Calculated properties

At the r2SCAN+rVV10 level, Ba5SrSb4 (C2/m) shows a N(EF) with SOC of 0.05 per eV per atom. According to r²SCAN, Ta3VGa2C2 (P3m1) has a N(EF) with SOC of 0.40 per eV per atom. According to r2SCAN+rVV10, Pb₂AsI (No. 166) has a N(EF) with SOC of 0.06 per eV per atom. According to r²SCAN, rhodium iridium selenide (Rh₂IrSe₆) (No. 12) has a N(EF) with SOC of 0.21 per eV per atom. According to r²SCAN, Hf2Sn (Pnma) has a N(EF) with SOC of 0.65 per eV per atom. At the r²SCAN level, Pt3Ag7 (Amm2) shows a N(EF) with SOC of 0.32 per eV per atom. At the r²SCAN level, tantalum iron silicide (Ta₄FeSi) (No. 124) shows a N(EF) with SOC of 0.68 per eV per atom and a cohesive energy including spin-orbit coupling of 6.87 eV/atom. According to r²SCAN, intermetallic Ca₈Mg₂Sn (No. 71) has a N(EF) with SOC of 0.66 per eV per atom. According to r2SCAN+rVV10, bismuth iridium telluride (BiIrTe) (No. 14) has a N(EF) with SOC of 0.09 per eV per atom. At the r²SCAN level, rhodium platinum germanide (Rh₂PtGe) (No. 63) shows a N(EF) with SOC of 0.91 per eV per atom. According to r²SCAN, intermetallic HfPd₆Au₂ (No. 136) has a N(EF) with SOC of 0.38 per eV per atom. According to r2SCAN+rVV10, Y₈Bi₃AsTe₄ (No. 166) has a N(EF) with SOC of 0.43 per eV per atom. At the r²SCAN level, calcium protactinium nitride (Ca₅PaN₅) (No. 12) shows a N(EF) with SOC of 0.04 per eV per atom. According to r²SCAN, intermetallic NbPd₆Pt₂ (No. 12) has a N(EF) with SOC of 0.73 per eV per atom. At the r²SCAN level, intermetallic Y₃Cu₄Au₂ (No. 12) shows a N(EF) with SOC of 0.56 per eV per atom. At the r²SCAN level, intermetallic Y₂NiPt₃Ga₄ (No. 115) shows a N(EF) with SOC of 0.50 per eV per atom. According to r²SCAN, sodium strontium platinum oxide (NaSr₃PtO₆) (No. 167) has a N(EF) with SOC of 0.34 per eV per atom. At the r²SCAN level, intermetallic MoFePt₆ (No. 123) shows a N(EF) with SOC of 0.80 per eV per atom. At the r²SCAN level, Fe5Ga3Sn2 (Cmcm) shows a N(EF) with SOC of 0.48 per eV per atom. According to r²SCAN, intermetallic Ru₃Al₂Sn (No. 123) has a N(EF) with SOC of 0.70 per eV per atom. At the r2SCAN+rVV10 level, Ta2PTe2 (R-3m) shows a N(EF) with SOC of 0.45 per eV per atom. According to r2SCAN+rVV10, VTeSe (P-1) has a N(EF) with SOC of 0.34 per eV per atom. According to r²SCAN, lanthanum tin silicide (La₃SnSi) (No. 65) has a N(EF) with SOC of 0.69 per eV per atom. According to r²SCAN, TaSb2 (I4/mcm) has a N(EF) with SOC of 0.59 per eV per atom.